{"compound": "AlAu", "space_group": "P2₁/m, no. 11", "system": "point defect Nᵢ, lattice parameter β = 92 deg", "method": "RPBE", "remark": "not checked against measurements; a lower pair with a displaced host atom isn't counted", "formation energy relative to that of N's most stable site (extreme Au-rich limit, where a native defect costs no energy) [eV]": 0.70, "formation energy relative to that of N's most stable site (extreme Al-rich limit, where a native defect costs no energy) [eV]": 1.56, "formation energy relative to that of N's most stable site (chemical potentials midway between their two extremes) [eV]": 1.13}
{"compound": "Al₃Zr₄", "space_group": "P6/mmm, no. 191", "system": "Nᵢ–v(Zr) complex, vacant Zr site, Wyckoff position 2d", "method": "DFT (PBEsol)", "remark": "not checked against measurements; probably only metastable against splitting into two defects", "formation energy relative to that of N's most stable site (extreme Zr-rich limit, where a native defect costs no energy) [eV]": 4.05, "formation energy relative to that of N's most stable site (extreme Al-rich limit, where a native defect costs no energy) [eV]": 2.86, "formation energy relative to that of N's most stable site (chemical potentials midway between their two extremes) [eV]": 3.46}
{"compound": "Al₂Pt", "space_group": "Fm3̄m, no. 225", "system": "Nᵢ–v(Al) complex", "method": "DFT (r2SCAN)", "remark": "not checked against measurements; a lower pair with a displaced host atom isn't counted; only metastable, as the same atoms are lower as a pair", "formation energy relative to that of N's most stable site (extreme Pt-rich limit, where a native defect costs no energy) [eV]": 2.00, "formation energy relative to that of N's most stable site (extreme Al-rich limit, where a native defect costs no energy) [eV]": 3.86, "formation energy relative to that of N's most stable site (chemical potentials midway between their two extremes) [eV]": 2.75}
{"compound": "Al₃Pt₂", "space_group": "P3̄m1, no. 164", "system": "point defect Nᵢ, after kicking one platinum atom out of its site", "method": "DFT (PBEsol)", "remark": "not checked against measurements; a lower pair with a displaced host atom isn't counted", "formation energy relative to that of N's most stable site (extreme Pt-rich limit, where a native defect costs no energy) [eV]": 0.00, "formation energy relative to that of N's most stable site (extreme Al-rich limit, where a native defect costs no energy) [eV]": 1.70, "formation energy relative to that of N's most stable site (chemical potentials midway between their two extremes) [eV]": 0.58}